First-principles data

| compound | functional | remark | result |
|---|---|---|---|
| Au/1H-NbS2 monolayer with one upper-face S monovacancy (one Au atom, no substrate) | RPBE on rev-vdW-DF2 geometries | not checked against measurements | activation energy for passing through the sheet from above, starting from the landing site 3.09 eV; penetration barrier from below, relative to the landing site 3.09 eV |
| h-BN monolayer, free-standing, with a 21.8° tilt grain boundary of 5- and 7-membered rings with like-atom N-N bonds, and one Ru atom | HSE06+rVV10 on r2SCAN+rVV10 geometries | not checked against measurements; the highest hop lies on one face, not in the crossing | activation energy for passing through the sheet from above, starting from the landing site 1.35 eV; penetration barrier from below, relative to the landing site 2.06 eV |
| one Ru atom on a free-standing trigonal-prismatic (1H) MoTe2 monolayer lacking one Te atom in the upper face and the Te atom directly beneath it | rev-vdW-DF2 on r2SCAN+rVV10 geometries | not checked against measurements; assumes that the spin changes freely; leaving the opening costs more | out-of-plane migration barrier through the layer from the landing site 0.57 eV |
| Pd adatom on a free-standing 1T-TiS2 monolayer with a nearest-neighbour S divacancy across the layer, one vacancy in the top and one in the bottom face | rev-vdW-DF2 on r2SCAN+rVV10 geometries | not checked against measurements; the empty opening is metastable; a trap on the path costs more to leave; assumes that the spin changes freely | out-of-plane migration barrier through the layer from the landing site 0.35 eV |
| one Li adatom on free-standing monolayer 1H-MoS2 with a 21.8° pentagon/heptagon tilt grain boundary (Mo-Mo bonded) | rev-vdW-DF2 on r2SCAN+rVV10 geometries | not checked against measurements | out-of-plane migration barrier through the layer from the landing site 1.89 eV |
| isolated Ga atom on a suspended pristine 1T-ZrS2 monolayer | HSE06+rVV10 on r2SCAN+rVV10 geometries | not checked against measurements; may not be converged | out-of-plane migration barrier through the layer from the landing site 4.40 eV |
| one Mn atom on free-standing monolayer 1T-PtSe2 with one Se vacancy in the upper face | RPBE on r2SCAN+rVV10 geometries | not checked against measurements; the top is a crossing of two electronic states; from below, a trap on the path costs more to leave; leaving the opening costs more | activation energy for passing through the sheet from above, starting from the landing site 1.54 eV; penetration barrier from below, relative to the landing site 0.44 eV |
| Ag/h-BN (one Ag atom, pristine unsupported monolayer) | r2SCAN+rVV10 | not checked against measurements | out-of-plane migration barrier through the layer from the landing site 8.79 eV |